Relaxed structures from a DFT study of these cases:
- dichlorobis(cyclopentadienyl)hafnium adsorbed on a disordered RuO2 layer on Ru(0001), with 3.8 OH per nm² (a model of ruthenium's native oxide)
- the reaction HfCp2Cl2 → Hf(C5H5)2Cl* + Cl* (HfCp2Cl2 = dichlorobis(cyclopentadienyl)hafnium) on a disordered RuO2 layer on Ru(0001), with 3.8 OH per nm² (a model of ruthenium's native oxide)
- the reaction O-H* + HfCp2Cl2 → O-Hf(C5H5)2Cl* + HCl (HfCp2Cl2 = dichlorobis(cyclopentadienyl)hafnium) on a disordered RuO2 layer on Ru(0001), with 3.8 OH per nm² (a model of ruthenium's native oxide)
- the reaction HfCp2Cl2 → Hf(C5H5)Cl2* + C5H5* (with further changes of bonds; HfCp2Cl2 = dichlorobis(cyclopentadienyl)hafnium) on a disordered RuO2 layer on Ru(0001), with 3.8 OH per nm² (a model of ruthenium's native oxide)

They can include metastable forms and reference structures, such as a clean host or a free molecule. Learned potentials proposed many of the starting structures, and made any amorphous part.

A slab (C10Cl2H16HfO35Ru91, net moment 4.9 μB), relaxed in r2SCAN+rVV10 with the first 25 atoms held:
155
Lattice="13.485 0 0 -6.7425 11.6784 0 0 0 30" pbc="T T F"
Ru 1.348 0.779 6
Ru 4.045 0.779 6
Ru 6.742 0.779 6
Ru 9.44 0.779 6
Ru 12.136 0.779 6
Ru 0 3.114 6
Ru 2.697 3.114 6
Ru 5.394 3.114 6
Ru 8.091 3.114 6
Ru 10.788 3.114 6
Ru -1.348 5.45 6
Ru 1.348 5.45 6
Ru 4.045 5.45 6
Ru 6.742 5.45 6
Ru 9.44 5.45 6
Ru -2.697 7.786 6
Ru 0 7.786 6
Ru 2.697 7.786 6
Ru 5.394 7.786 6
Ru 8.091 7.786 6
Ru -4.045 10.121 6
Ru -1.348 10.121 6
Ru 1.348 10.121 6
Ru 4.045 10.121 6
Ru 6.742 10.121 6
Ru 5.381 1.558 8.034
Ru 1.346 3.893 8.025
Ru 9.432 3.891 8.009
Ru -2.678 6.236 8.033
Ru -0.018 6.245 8.03
Ru 2.735 6.238 8.049
Ru -4.036 8.532 8.031
Ru 1.355 8.573 8.035
Ru 6.743 8.556 8.011
Ru -5.38 10.916 8.024
Ru -2.692 10.897 8.048
Ru 0.007 1.544 8.06
Ru 2.68 1.562 8.082
Ru 8.101 1.552 8.06
Ru 10.783 1.555 8.063
Ru -1.355 3.897 8.056
Ru 4.039 3.898 8.05
Ru 6.744 3.88 8.06
Ru 5.41 6.203 8.07
Ru 8.075 6.241 8.055
Ru -1.347 8.577 8.083
Ru 4.072 8.587 8.063
Ru -0.016 10.882 8.065
Ru 2.702 10.892 8.097
Ru 5.382 10.923 8.053
Ru 9.447 5.442 10.04
Ru 1.353 5.52 10.018
Ru 6.783 10.262 10.04
Ru 6.713 0.752 10.103
Ru 4.044 0.855 10.142
Ru 5.388 3.074 10.122
Ru 8.093 3.066 10.099
Ru 10.739 3.107 10.053
Ru -0.02 3.197 10.07
Ru 6.784 5.366 10.146
Ru 5.418 7.682 10.136
Ru -2.671 7.774 10.149
Ru 0.009 7.797 10.118
Ru 2.79 7.783 10.108
Ru 8.178 7.791 10.133
Ru -4.058 10.101 10.051
Ru 1.322 0.804 10.192
Ru 12.165 0.832 10.182
Ru 9.442 0.867 10.181
Ru 2.619 3.156 10.157
Ru -1.295 5.434 10.161
Ru 4.107 5.435 10.157
Ru 1.245 10.031 10.16
Ru 4.228 10.047 10.246
Ru -1.346 10.096 10.232
O 2.639 10.799 11.334
O -0.541 4.251 11.766
O 8.992 2.321 11.944
O 6.768 0.617 12.041
O 9.571 5.222 11.963
O 1.276 6.034 11.986
O 5.672 7.311 12.033
O -2.262 10.25 12.044
O 4.023 1.153 12.072
O 2.266 3.386 12.128
O 8.44 7.762 12.117
O 3.08 7.858 12.079
O 1.211 0.939 12.197
O 11.834 1.174 12.2
Ru 6.711 8.896 12.188
O 4.944 9.912 12.21
O 6.977 4.814 12.298
Ru 6.366 11.344 12.332
Ru -3.991 11.383 12.264
Ru 6.954 2.54 12.444
Ru 4.138 3.151 12.374
O 4.222 5.173 12.417
Ru -0.127 7.496 12.641
Ru 1.873 9.307 12.635
Ru -2.105 5.63 12.692
Ru -2.874 8.349 12.738
O -5.583 10.262 12.749
Ru -0.435 10.54 12.876
Ru 0.9 4.521 13.151
Ru 8.31 5.979 13.247
Ru 2.74 6.358 13.263
O 11.091 3.845 13.409
Ru 5.843 5.952 13.494
O 5.426 2.737 13.553
O -1.169 8.748 13.612
Ru 12.082 2.155 13.821
Ru 9.408 2.932 13.785
O -0.464 5.872 13.759
O -3.307 6.746 13.769
O 1.427 7.779 13.818
O 1.187 10.559 13.847
H 7.967 0.878 14.134
O 0.172 2.998 14.055
O 7.77 1.836 14.196
O 7.13 7.106 14.307
O 12.85 0.31 14.363
H 5.88 0.781 14.444
O 8.535 4.424 14.368
O -1.283 11.583 14.441
O 4.324 6.907 14.452
Cl -3.671 10.037 14.509
O 2.327 4.829 14.606
H 2.603 1.388 14.683
H 5.41 11.489 14.807
O 10.579 2.002 14.906
O 5.778 4.788 15.007
H 6.561 4.216 15.07
H 4.28 6.493 15.327
H 1.905 5.141 15.417
C 2.856 1.268 15.728
H -2.292 8.141 15.771
H 4.458 2.774 16.035
H 0.199 9.068 16.075
C 3.813 2.008 16.44
H -5.266 11.316 16.364
Hf -2.059 11.301 16.427
C 2.26 0.334 16.618
C -1.946 8.756 16.584
C -0.627 9.229 16.754
Cl 6.705 0.974 16.904
C -2.734 9.236 17.652
C 3.814 1.537 17.782
H -3.788 9.048 17.793
C 2.837 0.525 17.891
C -0.583 9.942 17.977
H 0.282 10.432 18.389
C -1.878 9.962 18.527
H 4.458 1.893 18.57
H -4.162 11.659 18.786
H -2.161 10.434 19.455

A slab (C10Cl2H16HfO35Ru91, net moment 3.7 μB), relaxed in r2SCAN+rVV10 with the first 25 atoms held:
155
Lattice="13.485 0 0 -6.7425 11.6784 0 0 0 30" pbc="T T F"
Ru 1.348 0.779 6
Ru 4.045 0.779 6
Ru 6.742 0.779 6
Ru 9.44 0.779 6
Ru 12.136 0.779 6
Ru 0 3.114 6
Ru 2.697 3.114 6
Ru 5.394 3.114 6
Ru 8.091 3.114 6
Ru 10.788 3.114 6
Ru -1.348 5.45 6
Ru 1.348 5.45 6
Ru 4.045 5.45 6
Ru 6.742 5.45 6
Ru 9.44 5.45 6
Ru -2.697 7.786 6
Ru 0 7.786 6
Ru 2.697 7.786 6
Ru 5.394 7.786 6
Ru 8.091 7.786 6
Ru -4.045 10.121 6
Ru -1.348 10.121 6
Ru 1.348 10.121 6
Ru 4.045 10.121 6
Ru 6.742 10.121 6
Ru 5.387 1.563 8.03
Ru 1.343 3.896 8.03
Ru 9.42 3.872 8.03
Ru -2.677 6.224 8.022
Ru -0.023 6.242 8.034
Ru 2.725 6.234 8.041
Ru 8.084 6.245 8.037
Ru -4.045 8.546 8.047
Ru -1.352 8.568 8.047
Ru 1.347 8.568 8.033
Ru 6.75 8.555 8.019
Ru -5.371 10.919 8.034
Ru -2.707 10.894 8.039
Ru 0.013 1.538 8.068
Ru 10.773 1.538 8.077
Ru 2.671 1.565 8.076
Ru 8.1 1.553 8.087
Ru -1.36 3.892 8.06
Ru 4.044 3.899 8.057
Ru 6.75 3.868 8.051
Ru 5.397 6.221 8.054
Ru 4.073 8.597 8.063
Ru -0.005 10.898 8.062
Ru 2.712 10.884 8.094
Ru 5.39 10.915 8.062
Ru 9.434 5.426 10.02
Ru 1.339 5.525 10.02
Ru 6.824 10.246 10.042
Ru 6.671 0.752 10.116
Ru 4.042 0.878 10.123
Ru 5.388 3.091 10.12
Ru 10.742 3.087 10.064
Ru -0.025 3.185 10.077
Ru 2.621 3.177 10.142
Ru 6.766 5.414 10.08
Ru 4.087 5.469 10.143
Ru -2.699 7.725 10.091
Ru 5.412 7.71 10.136
Ru -0.026 7.798 10.109
Ru 2.764 7.794 10.079
Ru 8.16 7.781 10.145
Ru 1.244 10.026 10.142
Ru -3.983 10.057 10.11
Ru -1.306 10.128 10.149
Ru 1.311 0.833 10.238
Ru 12.171 0.813 10.157
Ru 9.429 0.852 10.236
Ru 8.113 3.024 10.204
Ru -1.309 5.436 10.177
Ru 4.246 10.071 10.274
O 2.593 10.747 11.393
O -0.621 4.22 11.785
O -2.767 9.826 11.836
O 8.96 2.097 11.931
O 9.469 5.084 11.914
O 6.514 0.555 12.038
O 4.028 1.332 12.009
O 1.142 6.059 11.976
O 2.925 7.938 12.044
O 2.298 3.46 12.106
O 6.747 5.198 12.056
O 5.591 7.508 12.07
O 11.981 1.166 12.172
O 8.408 7.639 12.207
Ru 6.814 8.972 12.235
O 5.105 10.038 12.216
O 1.35 1.05 12.261
O 4.124 5.306 12.336
Ru 6.583 11.4 12.341
Ru -3.877 11.517 12.347
Ru 4.181 3.265 12.392
Ru 7.022 2.338 12.706
Ru -2.183 5.443 12.71
Ru -0.327 7.456 12.667
Ru -3.034 7.973 12.652
Ru 1.649 9.344 12.656
Ru -0.844 10.393 12.764
O -5.364 10.269 12.894
Ru 0.86 4.524 13.146
Ru 8.173 5.829 13.188
Ru 2.61 6.422 13.229
Ru 5.719 6.109 13.416
O 11.003 3.673 13.457
O -1.471 8.658 13.603
O 5.425 2.757 13.663
O 7.995 3.884 13.652
O -0.565 5.794 13.772
O -3.449 6.43 13.816
O 1.245 7.809 13.811
O 0.729 10.537 13.779
Ru 12.1 2.041 13.852
O -2.445 11.235 13.872
Ru 9.461 2.698 14.033
H 4.572 0.446 14.146
O 0.151 2.983 14.069
H 7.927 0.55 14.258
O 4.177 7.063 14.277
O 13.034 0.268 14.356
O 7.824 1.52 14.382
O 2.292 4.878 14.578
O 7.145 6.828 14.598
H 5.61 11.416 14.793
O 10.754 1.44 14.882
H 5.587 4.047 14.944
O 5.784 4.988 15.076
H 4.173 7.14 15.261
H -4.752 8.492 15.321
H 1.882 5.201 15.392
Cl 9.547 3.668 16.09
H -3.457 6.311 16.19
C 8.634 8.039 16.295
H 6.698 2.881 16.54
Hf 6.83 6.037 16.719
C 9.295 6.872 16.745
H 4.3 4.061 16.971
Cl 4.882 7.553 17.011
C 6.451 3.591 17.317
C 7.77 8.471 17.309
H 7.095 9.309 17.253
C 5.196 4.195 17.556
C 8.887 6.632 18.076
C 7.354 4.077 18.289
H 8.378 3.765 18.399
C 7.921 7.606 18.419
C 5.33 5.053 18.67
H 9.28 5.864 18.721
C 6.652 4.967 19.132
H 4.554 5.678 19.08
H 7.415 7.711 19.366
H 7.063 5.495 19.976

A slab (C10Cl2H16HfO35Ru91, net moment 3.7 μB), relaxed in r2SCAN+rVV10 with the first 25 atoms held:
155
Lattice="13.485 0 0 -6.7425 11.6784 0 0 0 30" pbc="T T F"
Ru 1.348 0.779 6
Ru 4.045 0.779 6
Ru 6.742 0.779 6
Ru 9.44 0.779 6
Ru 12.136 0.779 6
Ru 0 3.114 6
Ru 2.697 3.114 6
Ru 5.394 3.114 6
Ru 8.091 3.114 6
Ru 10.788 3.114 6
Ru -1.348 5.45 6
Ru 1.348 5.45 6
Ru 4.045 5.45 6
Ru 6.742 5.45 6
Ru 9.44 5.45 6
Ru -2.697 7.786 6
Ru 0 7.786 6
Ru 2.697 7.786 6
Ru 5.394 7.786 6
Ru 8.091 7.786 6
Ru -4.045 10.121 6
Ru -1.348 10.121 6
Ru 1.348 10.121 6
Ru 4.045 10.121 6
Ru 6.742 10.121 6
Ru 5.384 1.561 8.03
Ru 1.338 3.899 8.026
Ru 4.034 3.901 8.04
Ru 9.433 3.88 8.013
Ru -2.68 6.225 8.022
Ru -0.019 6.243 8.034
Ru -4.043 8.544 8.041
Ru -1.348 8.567 8.047
Ru 1.355 8.57 8.044
Ru 6.744 8.557 8.016
Ru -5.373 10.919 8.033
Ru -2.702 10.892 8.035
Ru 0.008 1.538 8.07
Ru 8.098 1.548 8.064
Ru 10.781 1.545 8.072
Ru 2.664 1.565 8.074
Ru -1.36 3.896 8.058
Ru 6.744 3.882 8.06
Ru 2.73 6.237 8.053
Ru 5.411 6.209 8.075
Ru 8.074 6.237 8.055
Ru 4.072 8.59 8.067
Ru 0.006 10.891 8.066
Ru 2.71 10.886 8.103
Ru 5.391 10.915 8.062
Ru 9.439 5.42 10.036
Ru 1.344 5.531 10.029
Ru 6.825 10.254 10.05
Ru 6.683 0.755 10.107
Ru 4.033 0.871 10.102
Ru 5.389 3.088 10.107
Ru 8.093 3.059 10.11
Ru 10.741 3.093 10.058
Ru -0.033 3.19 10.076
Ru 2.6 3.17 10.137
Ru 6.775 5.359 10.147
Ru -2.691 7.737 10.088
Ru 5.431 7.698 10.144
Ru -0.017 7.798 10.111
Ru 2.775 7.795 10.103
Ru 8.167 7.78 10.127
Ru -3.983 10.064 10.101
Ru -1.305 10.133 10.144
Ru 1.304 0.835 10.246
Ru 9.432 0.85 10.198
Ru 12.161 0.812 10.173
Ru -1.303 5.441 10.171
Ru 4.103 5.457 10.16
Ru 1.248 10.019 10.182
Ru 4.259 10.056 10.276
O 2.613 10.78 11.392
O -0.597 4.287 11.771
O -2.75 9.878 11.824
O 8.877 2.182 11.944
O 6.575 0.583 12.025
O 3.984 1.323 11.976
O 9.505 5.12 11.954
O 1.184 6.107 11.994
O 5.706 7.396 12.048
O 2.237 3.491 12.102
O 8.459 7.65 12.126
O 2.973 7.989 12.068
O 11.897 1.112 12.192
Ru 6.837 8.931 12.23
O 5.109 9.969 12.184
O 1.303 1.048 12.276
Ru 4.108 3.288 12.339
O 6.887 4.799 12.286
Ru -3.916 11.517 12.343
O 4.157 5.304 12.388
Ru 6.547 11.375 12.364
Ru 6.851 2.486 12.45
Ru -3.002 8.035 12.634
Ru -2.147 5.515 12.713
Ru -0.271 7.522 12.673
Ru 1.714 9.425 12.763
Ru -0.841 10.435 12.753
O -5.388 10.262 12.914
Ru 0.857 4.568 13.152
Ru 2.665 6.466 13.239
O 10.991 3.685 13.305
Ru 8.254 5.865 13.259
Ru 5.793 5.985 13.485
O 5.329 2.754 13.552
O -1.441 8.714 13.596
Ru 12.061 2.1 13.804
Ru 9.309 2.785 13.765
O -0.542 5.85 13.787
O -3.392 6.542 13.829
O 1.282 7.843 13.838
O 0.674 10.607 13.826
O -2.431 11.276 13.859
O 0.113 3.03 14.034
H 4.575 0.5 14.102
H 7.712 0.759 14.055
O 7.641 1.727 14.217
O 8.429 4.286 14.345
O 7.137 7.048 14.333
O 12.855 0.269 14.373
O 4.283 6.959 14.411
O 2.289 4.916 14.574
Cl 3.508 10.015 14.621
H 5.344 11.409 14.626
O 10.544 1.93 14.891
H 6.388 4.164 15.004
O 5.679 4.827 14.998
H 4.151 6.551 15.283
H 1.913 5.272 15.393
H 6.202 9.211 15.483
H 8.65 0.373 16.036
H 0.368 9.854 16.168
C 5.86 9.256 16.506
C 1.82 11.385 16.879
H 5.803 11.444 16.939
H 5.601 7.111 16.988
Cl 2.538 7.158 16.997
Hf 3.377 9.429 17.018
C 1.004 10.23 16.956
C 5.541 8.143 17.299
C 5.636 10.43 17.273
C 2.55 11.493 18.079
C 1.199 9.649 18.229
H 10.002 0.592 18.317
C 5.123 8.615 18.572
H 0.731 8.747 18.587
C 5.212 10.026 18.561
C 2.169 10.407 18.92
H 4.804 8.001 19.401
H 4.987 10.681 19.387
H 2.531 10.215 19.918

A slab (C10Cl2H16HfO35Ru91, net moment 3.7 μB), relaxed in r2SCAN+rVV10 with the first 25 atoms held:
155
Lattice="13.485 0 0 -6.7425 11.6784 0 0 0 30" pbc="T T F"
Ru 1.348 0.779 6
Ru 4.045 0.779 6
Ru 6.742 0.779 6
Ru 9.44 0.779 6
Ru 12.136 0.779 6
Ru 0 3.114 6
Ru 2.697 3.114 6
Ru 5.394 3.114 6
Ru 8.091 3.114 6
Ru 10.788 3.114 6
Ru -1.348 5.45 6
Ru 1.348 5.45 6
Ru 4.045 5.45 6
Ru 6.742 5.45 6
Ru 9.44 5.45 6
Ru -2.697 7.786 6
Ru 0 7.786 6
Ru 2.697 7.786 6
Ru 5.394 7.786 6
Ru 8.091 7.786 6
Ru -4.045 10.121 6
Ru -1.348 10.121 6
Ru 1.348 10.121 6
Ru 4.045 10.121 6
Ru 6.742 10.121 6
Ru 5.385 1.561 8.03
Ru 1.338 3.899 8.026
Ru 4.034 3.902 8.04
Ru 9.433 3.88 8.013
Ru -2.68 6.225 8.022
Ru -0.019 6.243 8.033
Ru -4.043 8.544 8.041
Ru -1.348 8.568 8.047
Ru 1.355 8.57 8.044
Ru 6.744 8.557 8.016
Ru -5.373 10.918 8.034
Ru -2.702 10.892 8.035
Ru 0.008 1.539 8.069
Ru 8.098 1.548 8.064
Ru 10.781 1.545 8.072
Ru 2.665 1.566 8.074
Ru -1.36 3.896 8.058
Ru 6.745 3.882 8.06
Ru 2.73 6.237 8.053
Ru 5.411 6.208 8.075
Ru 8.074 6.237 8.054
Ru 4.072 8.59 8.067
Ru 0.005 10.891 8.066
Ru 2.71 10.886 8.103
Ru 5.392 10.915 8.063
Ru 9.439 5.42 10.036
Ru 1.344 5.531 10.029
Ru 6.683 0.755 10.108
Ru 4.033 0.871 10.102
Ru 5.388 3.088 10.107
Ru 8.094 3.058 10.111
Ru 10.741 3.093 10.058
Ru -0.033 3.19 10.076
Ru 2.601 3.171 10.137
Ru 6.775 5.358 10.148
Ru -2.691 7.737 10.088
Ru 5.43 7.697 10.144
Ru -0.017 7.798 10.111
Ru 2.775 7.794 10.102
Ru 8.168 7.779 10.126
Ru -3.984 10.065 10.101
Ru -1.305 10.132 10.145
Ru 6.825 10.254 10.051
Ru 1.306 0.835 10.239
Ru 9.431 0.85 10.198
Ru 12.162 0.812 10.174
Ru -1.303 5.442 10.171
Ru 4.103 5.457 10.16
Ru 1.248 10.019 10.182
Ru 4.26 10.055 10.276
O 2.613 10.78 11.392
O -0.597 4.287 11.77
O -2.748 9.878 11.823
O 8.875 2.182 11.945
O 6.574 0.583 12.026
O 3.985 1.322 11.976
O 9.505 5.118 11.955
O 1.185 6.106 11.994
O 5.705 7.395 12.047
O 2.239 3.489 12.102
O 8.458 7.65 12.126
O 2.972 7.989 12.068
O 11.897 1.111 12.194
Ru 6.836 8.93 12.23
O 5.108 9.966 12.183
O 1.302 1.043 12.271
Ru 4.11 3.287 12.339
O 6.886 4.798 12.286
Ru -3.916 11.516 12.343
O 4.158 5.303 12.389
Ru 6.544 11.373 12.365
Ru 6.85 2.486 12.451
Ru -3.002 8.036 12.633
Ru -2.147 5.515 12.713
Ru -0.27 7.521 12.673
Ru 1.714 9.425 12.763
Ru -0.84 10.434 12.753
O -5.389 10.262 12.913
Ru 0.857 4.566 13.151
Ru 2.665 6.465 13.238
O 10.991 3.685 13.307
Ru 8.254 5.866 13.259
Ru 5.793 5.984 13.485
O 5.329 2.754 13.555
O -1.44 8.713 13.594
Ru 12.059 2.1 13.805
Ru 9.309 2.786 13.766
O -0.542 5.849 13.787
O -3.392 6.542 13.829
O 1.283 7.842 13.838
O 0.675 10.607 13.826
O -2.433 11.275 13.859
O 0.115 3.025 14.027
H 4.573 0.499 14.102
H 7.712 0.76 14.059
O 7.64 1.728 14.218
O 8.428 4.287 14.345
O 7.136 7.049 14.332
O 12.854 0.27 14.376
O 4.283 6.958 14.411
O 2.289 4.915 14.573
Cl 3.51 10.013 14.62
H 5.343 11.411 14.63
O 10.542 1.929 14.892
H 6.386 4.162 15.004
O 5.68 4.828 15
H 4.15 6.551 15.283
H 1.912 5.271 15.392
H 6.212 9.24 15.472
H 8.681 0.385 16.05
H 0.384 9.875 16.164
C 5.872 9.267 16.495
H 5.624 7.113 16.946
C 1.845 11.392 16.888
Cl 2.547 7.155 17
Hf 3.389 9.425 17.017
C 1.021 10.241 16.956
H 5.807 11.448 16.962
C 5.559 8.141 17.272
C 5.644 10.428 17.28
C 2.572 11.487 18.091
C 1.21 9.65 18.225
H 10.028 0.58 18.335
C 5.143 8.592 18.553
H 0.735 8.749 18.575
C 5.226 10.003 18.564
C 2.183 10.397 18.923
H 4.829 7.963 19.374
H 5.001 10.644 19.401
H 2.543 10.196 19.92

A slab (C10Cl2H16HfO35Ru91, net moment 4 μB), relaxed in r2SCAN+rVV10 with the first 25 atoms held:
155
Lattice="13.485 0 0 -6.7425 11.6784 0 0 0 30" pbc="T T F"
Ru 1.348 0.779 6
Ru 4.045 0.779 6
Ru 6.742 0.779 6
Ru 9.44 0.779 6
Ru 12.136 0.779 6
Ru 0 3.114 6
Ru 2.697 3.114 6
Ru 5.394 3.114 6
Ru 8.091 3.114 6
Ru 10.788 3.114 6
Ru -1.348 5.45 6
Ru 1.348 5.45 6
Ru 4.045 5.45 6
Ru 6.742 5.45 6
Ru 9.44 5.45 6
Ru -2.697 7.786 6
Ru 0 7.786 6
Ru 2.697 7.786 6
Ru 5.394 7.786 6
Ru 8.091 7.786 6
Ru -4.045 10.121 6
Ru -1.348 10.121 6
Ru 1.348 10.121 6
Ru 4.045 10.121 6
Ru 6.742 10.121 6
Ru 5.384 1.563 8.032
Ru 1.342 3.899 8.028
Ru 9.426 3.866 8.032
Ru -2.68 6.229 8.011
Ru -0.016 6.248 8.03
Ru 2.726 6.237 8.047
Ru 8.081 6.247 8.036
Ru -4.048 8.546 8.048
Ru -1.353 8.568 8.047
Ru 1.347 8.566 8.035
Ru 6.749 8.556 8.021
Ru -5.371 10.918 8.036
Ru -2.707 10.894 8.04
Ru 0.012 1.538 8.066
Ru 8.097 1.549 8.08
Ru 10.776 1.539 8.087
Ru 2.67 1.564 8.074
Ru -1.363 3.891 8.057
Ru 4.045 3.901 8.055
Ru 6.748 3.869 8.057
Ru 5.398 6.221 8.057
Ru 4.072 8.595 8.069
Ru -0.005 10.899 8.064
Ru 2.717 10.885 8.102
Ru 5.395 10.909 8.059
Ru 9.431 5.432 10.003
Ru 1.341 5.527 10.024
Ru 6.661 0.753 10.116
Ru 4.034 0.875 10.124
Ru 5.38 3.092 10.123
Ru 10.748 3.088 10.089
Ru -0.022 3.183 10.072
Ru 2.622 3.178 10.131
Ru -1.303 5.449 10.148
Ru 6.765 5.406 10.084
Ru 4.086 5.467 10.146
Ru -2.702 7.725 10.087
Ru 5.415 7.708 10.149
Ru -0.03 7.8 10.112
Ru 2.767 7.797 10.094
Ru 1.244 10.025 10.143
Ru -3.975 10.053 10.116
Ru -1.305 10.125 10.141
Ru 6.832 10.239 10.052
Ru 1.316 0.829 10.227
Ru 9.418 0.842 10.226
Ru 12.173 0.831 10.159
Ru 8.103 3.034 10.168
Ru 8.157 7.784 10.153
Ru 4.254 10.066 10.28
O 2.597 10.74 11.389
O -0.609 4.315 11.72
O 8.812 2.005 11.935
O 9.452 5.14 11.885
O -2.794 9.799 11.852
O 6.464 0.533 12.036
O 4.008 1.328 12.012
O 1.152 6.071 11.995
O 12.066 1.141 12.115
O 2.29 3.467 12.092
O 6.748 5.134 12.066
O 5.601 7.488 12.082
O 2.951 7.943 12.067
O 8.4 7.619 12.223
Ru 6.82 8.96 12.244
O 5.112 10.023 12.224
O 1.355 1.029 12.259
O 4.122 5.298 12.343
Ru 4.168 3.254 12.409
Ru 6.587 11.389 12.373
Ru -3.882 11.506 12.361
Ru 6.935 2.301 12.722
Ru -2.18 5.465 12.675
Ru -0.33 7.464 12.689
Ru -3.048 7.951 12.669
Ru 1.658 9.336 12.659
Ru -0.864 10.361 12.764
O 10.925 3.497 12.895
O -5.367 10.249 12.939
Ru 0.834 4.507 13.128
Ru 8.18 5.786 13.189
Ru 2.624 6.417 13.239
Ru 5.724 6.075 13.419
O -1.491 8.642 13.629
O 5.367 2.724 13.721
O 8.087 3.849 13.716
Ru 11.885 2.049 13.823
Ru 9.512 2.483 13.771
O -0.586 5.772 13.77
O -3.447 6.386 13.825
O 1.256 7.803 13.817
O 0.716 10.518 13.772
O 0.05 2.98 13.854
O -2.446 11.225 13.876
H 4.579 0.437 14.142
H 7.874 0.498 14.212
O 10.411 0.878 14.176
O 4.203 7.029 14.339
O 12.998 0.362 14.389
O 7.799 1.47 14.36
O 2.266 4.837 14.566
O 7.159 6.741 14.616
H 5.616 11.447 14.806
H 5.572 3.98 14.868
O 5.749 4.92 15.051
H 4.188 6.922 15.314
H -4.673 8.231 15.337
H 1.867 5.147 15.391
Cl 10.808 3.151 15.756
H 7.039 2.653 16.003
H -3.335 6.055 16.183
C 8.718 7.763 16.304
Hf 6.948 5.79 16.661
C 9.402 6.598 16.74
C 6.84 3.236 16.89
H 4.624 3.484 16.883
Cl 4.93 7.076 17.239
C 7.849 8.172 17.321
H 7.155 8.995 17.272
C 5.575 3.649 17.366
H 8.878 3.52 17.721
C 7.818 3.712 17.791
C 9.033 6.376 18.084
C 8.037 7.308 18.433
C 5.77 4.374 18.559
H 9.445 5.611 18.72
C 7.145 4.394 18.839
H 4.998 4.845 19.147
H 7.527 7.381 19.381
H 7.598 4.847 19.704
